{"formula": "a-InGaZnO4", "case": "reaction In-O + NH3 → In-NH2 + H-O of one molecule with one In-O bond, at one 2.27 Å bond picked for a low product, with the attacked In bonded to 5 O, and the leaving O to 1 Ga, 2 Zn and 1 In at angles of 90°, 95° and 118° to the bond, at the transition state", "xc": "r²SCAN+rVV10", "remark": "a learned potential made the glass; other bonds change too; the attacked bond doesn't fully break", "Bader charge on the attacked In atom [e]": 1.87, "Bader effective charge of the departing O atom [e]": -1.29, "QTAIM charge of the molecule's N atom [e]": -1.37, "Bader charge of the transferred hydrogen [e]": 0.56}
{"formula": "amorphous Al2O3 on amorphous InGaZnO4", "case": "Ga atom (bonded to 4 O at 1.80 to 1.89 Å; 1.2 Å from the defect's centre; 0.8 Å into the amorphous InGaZnO4 from the interface) at an O vacancy with added 2 H (charge +4; 1.9 Å into the amorphous InGaZnO4 from the interface) in a stack", "xc": "PBEsol ΔSCF on HSE06 geometries", "remark": "atoms' shifts narrowly missed their lab check; one small model of the interface; includes a wider rearrangement of the stack; atoms move off their sites; the passivant doesn't stay bonded at the defect", "EB − ⟨EB⟩ for Ga 2p (average taken inside the amorphous InGaZnO4 without the defect) [eV]": 1.65, "Ga 2p initial-state shift with respect to the average binding energy in the interior of the amorphous InGaZnO4 without the defect [eV]": 1.43, "core-hole relaxation contribution to the Ga 2p chemical shift vs. the defect-free a-InGaZnO4 interior average [eV]": 0.22}
{"formula": "Si(100)-(2×1):H (one H per dimer atom)", "case": "reaction Si-H* + SiH2(NHtBu)2 → Si-SiH2(NHtBu)* + tBuNH2 (ligand exchange on a hydrogen-ended surface), periodic cell with a 1.18 nm² cross section", "xc": "HSE06-D3(BJ)//r²SCAN+rVV10", "remark": "its k-points omit Γ, so the gap may be too wide", "computed HOMO–LUMO gap of the thin slab before reaction (including surface states) [eV]": 2.12, "ε_HOMO of the starting slab relative to the vacuum level [eV]": -5.50, "position of the initial slab's lowest empty electronic state relative to E_vac [eV]": -3.38, "computed thin-slab band gap including surface states after the reaction and removal of any gaseous product [eV]": 2.13, "slab HOMO energy vs. vacuum after reaction (any gas-phase product removed) [eV]": -5.15, "slab LUMO energy relative to vacuum after the reaction step (any gaseous product removed) [eV]": -3.03}
{"formula": "gas-phase dissociation BMe3(NHMe2) → BMe3 + HNMe2", "xc": "ωB97M-V//ωB97X-D3(BJ)", "remark": "not checked against measurements", "0 K bond dissociation energy [eV]": 0.73}
{"formula": "antipolar orthorhombic (Pbca) Hf0.5Zr0.5O2 with Er on 6.25% of the cation sites and compensating vacancies on 1.56% of the O sites", "case": "clamped to the polar phase's (111) plane at +2% biaxial strain, in its own lowest orientation, one quasi-random Hf15Zr15Er2O63 cell", "xc": "r²SCAN", "remark": "not checked against measurements; 4f levels left out", "computed band-gap energy (counting any defect levels) [eV]": 4.15}
{"formula": "hydroxylated α-Al2O3(0001) with 15.3 bridging OH per nm²", "case": "reaction O-Ti(OiPr)3* + H2O → O-Ti(OH)(OiPr)2* + iPrOH (co-reactant's ligand exchange; following O-H* + Ti(OiPr)4 → O-Ti(OiPr)3* + iPrOH; the grafted Ti is bonded to one O and two OH of the surface), periodic cell with a 1.37 nm² cross section", "xc": "r²SCAN+rVV10", "remark": "not checked against measurements", "E_ads before reaction (negative = bound) [eV]": -0.82, "reaction energy from separated reactants to separated products [eV]": 0.33, "reaction energy from separated reactants to separated products at the most favorable site found [eV]": 0.23, "reaction energy ΔE from non-interacting reactants to adsorbed products, desorption not included [eV]": -0.39, "volatile by-product desorption energy [eV]": 0.72}
{"formula": "rock-salt tantalum(IV) carbide", "sg": "Fm-3m", "case": "Re-on-Ta substitution", "xc": "PBEsol", "remark": "not checked against measurements", "triply degenerate eigenvalue of the elastic dipole tensor (> 0 for dilatation of the crystal) [eV]": -4.3}
{"formula": "monoclinic hafnium(IV) oxide", "sg": "P21/c", "case": "Y-Y pair (Y_Hf–Y_Hf), charge -1, spin 1/2, about C1 symmetry, nucleus: O with 2 Hf at 1.99 to 2.12 Å and 1 Y at 2.17 Å, 2.9 Å from the atom with the most spin", "xc": "r²SCAN on HSE06 geometries", "remark": "a lower, rearranged state exists", "electric quadrupole interaction constant eQV_zz/h of O-17 [MHz]": -1.33, "Voronoi spin population of the atom [electrons]": 0.042}
{"formula": "acetylacetonate release SiCl2OC(CH3)(CHC(CH3)(O))* → acac* + SiCl2* on mixed Co/Si-terminated CoSi2(110)", "case": "acac: acetylacetonate", "xc": "harmonic transition-state theory on optB88-vdW//rev-vdW-DF2", "remark": "the same calculation in rev-vdW-DF2 missed its lab check on barriers", "log10(kf/s⁻¹) at 200 °C": 8.0, "log10(kf/s⁻¹) at 300 °C": 8.8, "log10(kf/s⁻¹) at 400 °C": 9.4, "log10 of the reverse rate constant in s⁻¹ at 300 °C, per site at unit coverages": 10.3}
{"formula": "C dangling bond (three Si back bonds) near the interface of SiO2 with the polar faces of 4H-SiC", "case": "0.8 Å into the 4H-SiC from interface 2, the C face, (000-1), of 4H-SiC against SiO2, total charge 0, reaction: C• + H2 → C-H + H", "xc": "RPBE", "remark": "one path at one site in one model; the same calculation in HSE06 missed its lab check", "reaction energy ΔEr with non-interacting reactants and non-interacting products [eV]": 0.52}
{"formula": "one Na atom on free-standing graphene with a single C vacancy, at 2% biaxial tension", "xc": "rev-vdW-DF2 on r²SCAN+rVV10 geometries", "remark": "the same calculation in r2SCAN+rVV10 missed its lab check; the saddle is unconfirmed", "transition-state energy for passing through the sheet, relative to an adatom on the pristine sheet [eV]": 3.80}
{"formula": "CoSi (cobalt monosilicide)", "sg": "P213", "case": "mode I cleavage on (100), B20-type, cleaved between planes 1.28 Å apart, both surfaces Co+Si terminated", "xc": "r²SCAN+rVV10 on r²SCAN geometries", "remark": "not checked against measurements; r2SCAN probably overstates the clean faces' magnetism", "relaxed W_sep (1×1 cell, total for the two surfaces) [J/m^2]": 4.69, "ideal work of separation W_sep to create two unrelaxed surfaces [J/m^2]": 4.97, "σ_max of the rigid traction–separation curve (estimated at the r²SCAN peak position) [GPa]": 36.6}
{"formula": "As dangling bond (backed by one Al, one Ga and one In) with Se in place of the As near the interface of Al2O3 on As-terminated In0.5Ga0.5As(001)", "case": "1.1 Å deep in In0.5Ga0.5As, interface 1, top As-terminated In0.5Ga0.5As(001)/Al2O3 interface", "xc": "HSE06", "remark": "one site in one model", "total spin moment in charge state 0 [μ_B]": 0.00, "nearest-neighbor distance of the Se atom, to Al, charge state 0 [Å]": 2.391, "IAO charge of the Se atom, charge state 0 [e]": -0.27}
{"formula": "first transition state in the aqueous cleavage of the Si-Si bond of SiF2-Si on an edge of a ten-atom cage cut from silicon and capped with H, as on a (100) face (a cluster model of silicon) by water (helped by NH3)", "case": "3 further explicit waters, etchant at 1 mol/L, associative path; at this point: Si-O forms", "xc": "B3LYP-D4/C-PCM", "internuclear distance of the scissile Si–Si bond to the leaving group [Å]": 2.346, "absolute value of the imaginary frequency [cm^-1]": 124, "internuclear distance of the nascent Si–O bond [Å]": 2.335, "entering group–reaction centre–leaving group angle [deg]": 86}
{"formula": "reaction Ir(Cp)* → Ir(cyclo[CCHCHCHCH])* + H* on Ir(100)", "xc": "harmonic transition-state theory on rev-vdW-DF2", "remark": "this method missed its lab check on barriers; an adsorbate's ring lies on the surface, and has nearly left its metal", "log10 of the reverse rate constant in s⁻¹ at 300 °C, per site at unit coverages": 3.1}
{"formula": "AlI3_ad on the CoAl(110) facet terminated by both Al and Co in the presence of 14.3 preadsorbed aluminum atoms per nm²", "case": "simulation cell of 0.91 nm² in the surface plane", "xc": "RPBE//rev-vdW-DF2", "remark": "the same calculation in rev-vdW-DF2 missed its lab check on clean surfaces; an adsorbate has partly split; it may split as it lands; a ligand has nearly left the adsorbed molecule", "change in E_ads with respect to the pristine surface (positive = less strongly bound) [eV]": 0.21}
{"formula": "(101) surface of α-cristobalite SiO2 with 4.9 Q³ silanols/nm²", "case": "band of the rock of CH3 bonded to C (the higher in wavenumber of 2 such; one mode per cell) at the reacting site after the step O-H* + Hf(MeCp)2Me(OMe) → O-Hf(MeCp)Me(OMe)* + MeCpH, lateral cell size 1.6 nm²", "xc": "r²SCAN+rVV10", "remark": "not checked against measurements; the product may have lower forms", "per-cell infrared absorption intensity for light polarized normal to the surface [km/mol]": 1.4}
{"formula": "amorphous indium gallium oxide with an atomic In:Ga ratio of 1:2", "case": "O atom (bonded to 1 In and 2 Ga at 1.85 to 2.13 Å) (the 2nd highest in coupling of 3 such), no defects, quench #8", "xc": "r²SCAN with semicore states", "remark": "such values missed their lab check; a learned potential made the glass", "¹⁷O quadrupole coupling constant (C_Q) [MHz]": 5.97}
{"formula": "pristine GaN(10-10)", "case": "C atom (in C5HF6O2; bonded to 3 F and C; C-F 1.31 to 1.47 Å, C-C 1.50 Å) of reacted hexafluoroacetylacetone (enol) (split into C5HF6O2 (on Ga and N) and H (on N)), adsorption density 1.01 nm⁻²", "xc": "r²SCAN on r²SCAN+rVV10 geometries", "remark": "other products may be lower", "ground-state QTAIM charge of C [e]": 1.71}
{"formula": "Ni3Al (trinickel aluminide)", "sg": "Pm-3m", "case": "L12, (111)[1-10] shear, remaining stress components relaxed to zero", "xc": "PBEsol", "shear stress based on instantaneous area at a shear strain γ of 1.4% [GPa]": 0.93, "shear stress based on instantaneous area at a shear strain γ of 3.5% [GPa]": 2.25, "shear stress based on instantaneous area at a shear strain γ of 7% [GPa]": 3.98, "shear stress based on instantaneous area at a shear strain γ of 10.5% [GPa]": 4.94, "shear stress based on instantaneous area at a shear strain γ of 14% [GPa]": 5.02, "shear stress based on instantaneous area at a shear strain γ of 16.2% [GPa]": 5.08}
{"formula": "Mo2C (molybdenum hemicarbide)", "sg": "Pbcn", "case": "Cr solute, chemical-potential range limited by precipitation of the pure elements or by vacancies forming spontaneously, without other compounds as competing phases", "xc": "RPBE on r²SCAN geometries", "remark": "not checked against measurements", "activation energy for interstitial diffusion at equilibrium under Mo-rich conditions, referenced to the most stable site [eV]": 4.72, "activation energy for interstitial diffusion at equilibrium under C-rich conditions, referenced to the most stable site [eV]": 4.99}
{"formula": "Mo substituting for Co at the coincidence interface of Si-terminated CoSi2(111) with Ru(0001)", "case": "0.86 nm² of interface per solute atom, supercell with 7:13 surface cells, rotation angle 5.2°, in-plane strains in Ru of 2% and 2%", "xc": "PBEsol", "remark": "the same calculation in r2SCAN missed its lab check; an idealized interface, with no sites tried inside the Ru; the conductor would break within itself first", "free-surface minus interface segregation energy per solute atom (Rice-Wang, negative = embrittling), with the solute on the CoSi2 fracture surface [eV]": 1.08}
{"formula": "N on O's site near the interface of amorphous SiO2 on amorphous InGaZnO4", "case": "0.3 Å into the amorphous SiO2 from interface 1, at a site bonded to 1 In + 1 Si + 1 Zn", "xc": "HISS", "remark": "one site in one model; a metastable level in HSE06; a nearby site is lower; a lower state of another sort isn't counted; includes a wider rearrangement of the stack; not converged with the cell's size; an unsure charge correction; its depth differs with its charge; the same calculation in HSE06 missed its lab check", "E(+5/+4) − EV, with EV of amorphous InGaZnO4 [eV]": 2.64, "E(+4/+3) − EV, with EV of amorphous InGaZnO4 [eV]": 1.90}
{"formula": "amorphous In-Zn oxide (In:Zn = 1:5)", "case": "Zn atom (with a share of the trapped electrons; neighbours O at 1.93, 2.00 and 2.05 Å; nearest metal Zn at 2.43 Å; 4.16 Å from the defect) at interstitial H (charge -1; as a hydroxyl; nearest metals Zn at 2.4 Å, Zn at 2.4 Å, Zn at 2.5 Å, Zn at 2.6 Å and Zn at 2.6 Å)", "xc": "r²SCAN", "remark": "not checked against measurements; a learned potential made the glass; it may ionize in a larger cell; metals trap two of the electrons, and in HSE06 such forms are almost never as stable as charge +1; includes a lasting rearrangement of the glass; without the cell's charged background, about 0.2 eV higher per unit of positive charge; with the core hole its sign may differ", "Zn 1s binding energy shift in the initial-state approximation, relative to the Zn mean in the pristine film [eV]": 0.48, "change in the atom's initial-state Zn 1s binding energy on introducing the defect [eV]": 0.33}
{"formula": "gaseous NiH(iPr-amd)⁺", "case": "quartet, cation of: (N,N'-diisopropylacetamidinato)hydridonickel", "xc": "PBE0-D3(BJ)//ωB97X-D3(BJ)", "remark": "the doublet is spin-contaminated, so the true gap may differ much; a ground state's spin is unsure", "electronic energy difference E(doublet) − E(quartet) [eV]": 0.17}
{"formula": "S-doped In2O3 (Ia-3, 4.17% of O sites substituted, 1.9×10²¹ cm⁻³)", "case": "non-SOC calculation, ordered array of neutral impurities, host at its undoped r2SCAN lattice constants", "xc": "r²SCAN", "remark": "the same calculation in HSE06 missed its lab check; other states lie between the host-like edges", "computed ΔEg on doping (host-like band edges) [eV]": 0.165}
{"formula": "the reaction cyclo[C(O)CHCH2CHCHCHCHCH]* → cyclo[CCHCH2CHCHCHCHCH]* + O* on Rh(100)", "xc": "optB88-vdW//rev-vdW-DF2", "remark": "not checked against measurements", "reaction energy with each species adsorbed separately [eV]": 0.50}
{"formula": "As DB with three Ga back bonds near the HfO2/(110) GaAs interface", "case": "1.2 Å into the GaAs from interface 2, the lower (110) face of GaAs against HfO2, total charge 0, reaction: As• + H2O → As-OH + H", "xc": "RPBE", "remark": "one path at one site in one model; the released atom ends up bonded, not free; an end point may not be fully relaxed; the end is hardly a minimum; not checked against measurements", "energy of the reaction-path end point relative to the neutral dangling bond and H2O at infinite separation [eV]": 2.15}
{"formula": "bare Si0.5Ge0.5(100) slab with surface dimers buckled in a p(2 × 2) pattern", "case": "surface Ge atom (bonded to 3 Si, and to Ga of the adsorbate; 0.3 Å below the adsorbate-free surface's top heavy atom) beside reacted GaEt3 (split into C4H10Ga (on Ge) and C2H5 (on Si)), adsorption density 0.82 nm⁻²", "xc": "HSE06 ΔSCF on r²SCAN+rVV10 geometries", "remark": "its lab check passed, but had no case like this; one random arrangement of the alloy; a 3p hole stands in for the 3d one; other products may be lower", "Ge 3d5/2 binding energy (referenced to the vacuum level of the adsorbate-free surface, calibrated to one measured line) [eV]": 33.85, "Ge 3d5/2 binding energy shift relative to the substrate peak [eV]": -0.09}
{"formula": "TaIr", "sg": "Pmma", "xc": "PBEsol", "remark": "not checked against measurements; the phonons aren't converged; the lattice has imaginary phonons at 295 K in one or more functionals", "λep": 0.764, "transport e-ph coupling strength in the a direction, λtr,a": 0.842, "λtr along the b axis": 0.993, "transport electron-phonon coupling constant λtr along c": 0.672, "logarithmic average phonon frequency ω_log [meV]": 10.7}
{"formula": "rutile tin(IV) oxide", "sg": "P42/mnm", "case": "S-on-O substitution, spin-polarized, total moment 1 μB at charge state +1 and 0 μB at charge state 0", "xc": "r²SCAN", "remark": "one charge is never the lowest (negative U); such energies were too low in their lab check", "vertical optical emission energy, conduction band to defect, charge +1 before capture [eV]": 0.66, "vertical photoionization energy for hole emission from charge state +1 [eV]": 1.12}
{"formula": "rutile TiO2", "sg": "P42/mnm", "case": "Cr on Ti's site, charge 0, spin 1, about C2 symmetry, nucleus: Ti with 6 O at 1.90 to 2.01 Å, 2.93 Å from the atom with the most spin, mean of 2 alike", "xc": "HSE06", "remark": "hardly checked against measurements for such a metal", "A_iso(⁴⁷Ti) [MHz]": -2.86, "A_dip(⁴⁷Ti) (A∥ = A_iso + 2A_dip) [MHz]": -0.24}